Computed values

gaseous ZnH(OiPr), name: hydrido(isopropoxo)zinc / binary-encounter-Bethe (BEB) theory on Hartree-Fock orbitals with an ωB97M-V threshold (remark: not checked against measurements) / total ionisation cross section σ_ion for 70 eV electrons: 12.8 Å² / total ionisation cross section σ_ion for 100 eV electrons: 12.7 Å² / total ionisation cross section σ_ion for 200 eV electrons: 10.6 Å² / total ionisation cross section σ_ion for 500 eV electrons: 6.58 Å² / total ionisation cross section σ_ion for 1000 eV electrons: 4.13 Å²
gaseous FeCpH, name: (cyclopentadienyl)hydridoiron / binary-encounter-Bethe (BEB) theory on Hartree-Fock orbitals with an ωB97M-V threshold (remark: not checked against measurements; Hartree-Fock's electronic state may differ from DFT's) / total ionisation cross section σ_ion for 70 eV electrons: 14.0 Å² / total ionisation cross section σ_ion for 100 eV electrons: 13.7 Å² / total ionisation cross section σ_ion for 200 eV electrons: 11.1 Å² / total ionisation cross section σ_ion for 500 eV electrons: 6.73 Å² / total ionisation cross section σ_ion for 1000 eV electrons: 4.15 Å²
gaseous MoH(CO)5, name: pentacarbonylhydridomolybdenum / binary-encounter-Bethe (BEB) theory on Hartree-Fock orbitals with an ωB97M-V threshold (remark: not checked against measurements; its ionization threshold is unsure; Hartree-Fock's electronic state may differ from DFT's) / total ionisation cross section σ_ion for 70 eV electrons: 17.2 Å² / total ionisation cross section σ_ion for 100 eV electrons: 17.6 Å² / total ionisation cross section σ_ion for 200 eV electrons: 15.0 Å² / total ionisation cross section σ_ion for 500 eV electrons: 9.31 Å² / total ionisation cross section σ_ion for 1000 eV electrons: 5.79 Å²
gaseous BH2Ph, name: phenylborane / binary-encounter-Bethe (BEB) theory on Hartree-Fock orbitals with an ωB97M-V threshold (remark: not checked against measurements) / total ionisation cross section σ_ion for 70 eV electrons: 14.8 Å² / total ionisation cross section σ_ion for 100 eV electrons: 14.4 Å² / total ionisation cross section σ_ion for 200 eV electrons: 11.3 Å² / total ionisation cross section σ_ion for 500 eV electrons: 6.60 Å² / total ionisation cross section σ_ion for 1000 eV electrons: 4.00 Å²
gaseous ZnI, name: zinc monoiodide / binary-encounter-Bethe (BEB) theory on Hartree-Fock orbitals with an ωB97M-V threshold (remark: not checked against measurements) / total ionisation cross section σ_ion for 70 eV electrons: 8.47 Å² / total ionisation cross section σ_ion for 100 eV electrons: 7.81 Å² / total ionisation cross section σ_ion for 200 eV electrons: 5.97 Å² / total ionisation cross section σ_ion for 500 eV electrons: 3.59 Å² / total ionisation cross section σ_ion for 1000 eV electrons: 2.24 Å²
gaseous Si(nPr)F2, name: difluoro(propyl)silicon / binary-encounter-Bethe (BEB) theory on Hartree-Fock orbitals with an ωB97M-V threshold (remark: not checked against measurements) / total ionisation cross section σ_ion for 70 eV electrons: 11.8 Å² / total ionisation cross section σ_ion for 100 eV electrons: 11.9 Å² / total ionisation cross section σ_ion for 200 eV electrons: 9.85 Å² / total ionisation cross section σ_ion for 500 eV electrons: 6.00 Å² / total ionisation cross section σ_ion for 1000 eV electrons: 3.70 Å²
gaseous InMe3(NMe3), name: trimethyl(trimethylamine)indium / binary-encounter-Bethe (BEB) theory on Hartree-Fock orbitals with an ωB97M-V threshold (remark: not checked against measurements) / total ionisation cross section σ_ion for 70 eV electrons: 23.8 Å² / total ionisation cross section σ_ion for 100 eV electrons: 23.3 Å² / total ionisation cross section σ_ion for 200 eV electrons: 18.6 Å² / total ionisation cross section σ_ion for 500 eV electrons: 11.1 Å² / total ionisation cross section σ_ion for 1000 eV electrons: 6.74 Å²
gaseous RuMeF, name: fluoro(methyl)ruthenium / binary-encounter-Bethe (BEB) theory on Hartree-Fock orbitals with an ωB97M-V threshold (remark: not checked against measurements; Hartree-Fock's electronic state may differ from DFT's) / total ionisation cross section σ_ion for 70 eV electrons: 8.36 Å² / total ionisation cross section σ_ion for 100 eV electrons: 8.43 Å² / total ionisation cross section σ_ion for 200 eV electrons: 7.13 Å² / total ionisation cross section σ_ion for 500 eV electrons: 4.42 Å² / total ionisation cross section σ_ion for 1000 eV electrons: 2.75 Å²
gaseous PH2(vinyl), name: vinylphosphine / binary-encounter-Bethe (BEB) theory on Hartree-Fock orbitals with an ωB97M-V threshold (remark: not checked against measurements) / total ionisation cross section σ_ion for 70 eV electrons: 9.14 Å² / total ionisation cross section σ_ion for 100 eV electrons: 8.67 Å² / total ionisation cross section σ_ion for 200 eV electrons: 6.63 Å² / total ionisation cross section σ_ion for 500 eV electrons: 3.77 Å² / total ionisation cross section σ_ion for 1000 eV electrons: 2.26 Å²
gaseous TaF2Cl2, name: dichlorodifluorotantalum / binary-encounter-Bethe (BEB) theory on Hartree-Fock orbitals with an ωB97M-V threshold (remark: not checked against measurements; Hartree-Fock's electronic state may differ from DFT's) / total ionisation cross section σ_ion for 70 eV electrons: 11.1 Å² / total ionisation cross section σ_ion for 100 eV electrons: 11.1 Å² / total ionisation cross section σ_ion for 200 eV electrons: 9.26 Å² / total ionisation cross section σ_ion for 500 eV electrons: 5.68 Å² / total ionisation cross section σ_ion for 1000 eV electrons: 3.51 Å²
gaseous Co(NO), name: nitrosylcobalt / binary-encounter-Bethe (BEB) theory on Hartree-Fock orbitals with an ωB97M-V threshold (remark: not checked against measurements; its ionization threshold is unsure; Hartree-Fock's electronic state may differ from DFT's; a ground state's spin is unsure; spin-contaminated; lacks the spin-orbit correction) / total ionisation cross section σ_ion for 70 eV electrons: 5.99 Å² / total ionisation cross section σ_ion for 100 eV electrons: 6.05 Å² / total ionisation cross section σ_ion for 200 eV electrons: 5.26 Å² / total ionisation cross section σ_ion for 500 eV electrons: 3.43 Å² / total ionisation cross section σ_ion for 1000 eV electrons: 2.19 Å²
gaseous SnBr3, name: tin tribromide / binary-encounter-Bethe (BEB) theory on Hartree-Fock orbitals with an ωB97M-V threshold (remark: not checked against measurements) / total ionisation cross section σ_ion for 70 eV electrons: 15.1 Å² / total ionisation cross section σ_ion for 100 eV electrons: 14.0 Å² / total ionisation cross section σ_ion for 200 eV electrons: 10.3 Å² / total ionisation cross section σ_ion for 500 eV electrons: 5.73 Å² / total ionisation cross section σ_ion for 1000 eV electrons: 3.39 Å²
gaseous CoCl(CO)3, name: tricarbonylchlorocobalt / binary-encounter-Bethe (BEB) theory on Hartree-Fock orbitals with an ωB97M-V threshold (remark: not checked against measurements; Hartree-Fock's electronic state may differ from DFT's; a ground state's spin is unsure) / total ionisation cross section σ_ion for 70 eV electrons: 12.4 Å² / total ionisation cross section σ_ion for 100 eV electrons: 12.8 Å² / total ionisation cross section σ_ion for 200 eV electrons: 11.2 Å² / total ionisation cross section σ_ion for 500 eV electrons: 7.14 Å² / total ionisation cross section σ_ion for 1000 eV electrons: 4.50 Å²
gaseous SnMe3Br, name: bromotrimethyltin / binary-encounter-Bethe (BEB) theory on Hartree-Fock orbitals with an ωB97M-V threshold (remark: not checked against measurements) / total ionisation cross section σ_ion for 70 eV electrons: 16.9 Å² / total ionisation cross section σ_ion for 100 eV electrons: 16.0 Å² / total ionisation cross section σ_ion for 200 eV electrons: 12.2 Å² / total ionisation cross section σ_ion for 500 eV electrons: 6.89 Å² / total ionisation cross section σ_ion for 1000 eV electrons: 4.12 Å²
gaseous Fe(OAc)2, name: bis(acetato)iron / binary-encounter-Bethe (BEB) theory on Hartree-Fock orbitals with an ωB97M-V threshold (remark: not checked against measurements; Hartree-Fock's electronic state may differ from DFT's) / total ionisation cross section σ_ion for 70 eV electrons: 15.4 Å² / total ionisation cross section σ_ion for 100 eV electrons: 15.9 Å² / total ionisation cross section σ_ion for 200 eV electrons: 13.9 Å² / total ionisation cross section σ_ion for 500 eV electrons: 8.85 Å² / total ionisation cross section σ_ion for 1000 eV electrons: 5.56 Å²
gaseous TaF2, name: tantalum difluoride / binary-encounter-Bethe (BEB) theory on Hartree-Fock orbitals with an ωB97M-V threshold (remark: not checked against measurements; Hartree-Fock's electronic state may differ from DFT's; a ground state's spin is unsure) / total ionisation cross section σ_ion for 70 eV electrons: 6.44 Å² / total ionisation cross section σ_ion for 100 eV electrons: 6.52 Å² / total ionisation cross section σ_ion for 200 eV electrons: 5.59 Å² / total ionisation cross section σ_ion for 500 eV electrons: 3.53 Å² / total ionisation cross section σ_ion for 1000 eV electrons: 2.21 Å²
gaseous FeF2(CO)3, name: tricarbonyldifluoroiron / binary-encounter-Bethe (BEB) theory on Hartree-Fock orbitals with an ωB97M-V threshold (remark: not checked against measurements; Hartree-Fock's electronic state may differ from DFT's) / total ionisation cross section σ_ion for 70 eV electrons: 11.2 Å² / total ionisation cross section σ_ion for 100 eV electrons: 12.0 Å² / total ionisation cross section σ_ion for 200 eV electrons: 11.1 Å² / total ionisation cross section σ_ion for 500 eV electrons: 7.38 Å² / total ionisation cross section σ_ion for 1000 eV electrons: 4.72 Å²
gaseous SnClI, name: chloroiodotin / binary-encounter-Bethe (BEB) theory on Hartree-Fock orbitals with an ωB97M-V threshold (remark: not checked against measurements) / total ionisation cross section σ_ion for 70 eV electrons: 12.4 Å² / total ionisation cross section σ_ion for 100 eV electrons: 11.3 Å² / total ionisation cross section σ_ion for 200 eV electrons: 8.24 Å² / total ionisation cross section σ_ion for 500 eV electrons: 4.51 Å² / total ionisation cross section σ_ion for 1000 eV electrons: 2.66 Å²
gaseous CH2Cl, name: chloromethyl radical / binary-encounter-Bethe (BEB) theory on Hartree-Fock orbitals with an ωB97M-V threshold (remark: not checked against measurements) / total ionisation cross section σ_ion for 70 eV electrons: 5.88 Å² / total ionisation cross section σ_ion for 100 eV electrons: 5.67 Å² / total ionisation cross section σ_ion for 200 eV electrons: 4.42 Å² / total ionisation cross section σ_ion for 500 eV electrons: 2.55 Å² / total ionisation cross section σ_ion for 1000 eV electrons: 1.53 Å²
gaseous In(NH2), name: amidoindium / binary-encounter-Bethe (BEB) theory on Hartree-Fock orbitals with an ωB97M-V threshold (remark: not checked against measurements) / total ionisation cross section σ_ion for 70 eV electrons: 7.11 Å² / total ionisation cross section σ_ion for 100 eV electrons: 6.91 Å² / total ionisation cross section σ_ion for 200 eV electrons: 5.62 Å² / total ionisation cross section σ_ion for 500 eV electrons: 3.45 Å² / total ionisation cross section σ_ion for 1000 eV electrons: 2.14 Å²
gaseous SiH(NCO), name: hydrido(isocyanato)silicon / binary-encounter-Bethe (BEB) theory on Hartree-Fock orbitals with an ωB97M-V threshold (remark: not checked against measurements) / total ionisation cross section σ_ion for 70 eV electrons: 7.67 Å² / total ionisation cross section σ_ion for 100 eV electrons: 7.49 Å² / total ionisation cross section σ_ion for 200 eV electrons: 6.01 Å² / total ionisation cross section σ_ion for 500 eV electrons: 3.57 Å² / total ionisation cross section σ_ion for 1000 eV electrons: 2.17 Å²
gaseous AsFBr, name: bromofluoroarsenic / binary-encounter-Bethe (BEB) theory on Hartree-Fock orbitals with an ωB97M-V threshold (remark: not checked against measurements) / total ionisation cross section σ_ion for 70 eV electrons: 8.08 Å² / total ionisation cross section σ_ion for 100 eV electrons: 7.77 Å² / total ionisation cross section σ_ion for 200 eV electrons: 6.09 Å² / total ionisation cross section σ_ion for 500 eV electrons: 3.56 Å² / total ionisation cross section σ_ion for 1000 eV electrons: 2.16 Å²
gaseous GeH3Ph, name: phenylgermane / binary-encounter-Bethe (BEB) theory on Hartree-Fock orbitals with an ωB97M-V threshold (remark: not checked against measurements) / total ionisation cross section σ_ion for 70 eV electrons: 16.8 Å² / total ionisation cross section σ_ion for 100 eV electrons: 16.1 Å² / total ionisation cross section σ_ion for 200 eV electrons: 12.5 Å² / total ionisation cross section σ_ion for 500 eV electrons: 7.24 Å² / total ionisation cross section σ_ion for 1000 eV electrons: 4.36 Å²
gaseous GaCpCl2, name: dichloro(cyclopentadienyl)gallium / binary-encounter-Bethe (BEB) theory on Hartree-Fock orbitals with an ωB97M-V threshold (remark: not checked against measurements) / total ionisation cross section σ_ion for 70 eV electrons: 18.9 Å² / total ionisation cross section σ_ion for 100 eV electrons: 18.4 Å² / total ionisation cross section σ_ion for 200 eV electrons: 14.7 Å² / total ionisation cross section σ_ion for 500 eV electrons: 8.74 Å² / total ionisation cross section σ_ion for 1000 eV electrons: 5.37 Å²